Simulation summary

Formula, Symmetry, Method, Result
CaSc2Cu9, R-3m, DFT (r2SCAN), volume-normalized absorption cross section of a small nanosphere in water (400–700 nm) 26 μm²/μm³; volume-normalized absorption cross section of a small nanosphere in water (700–1350 nm) 3.7 μm²/μm³
C12H2F8N2, P21/c, r²SCAN+rVV10, dNN(C–H) 1.08 angstrom; N–N nearest-neighbor distance 1.27 angstrom; dNN(C–F) 1.33 angstrom; dNN(C–N) 1.39 angstrom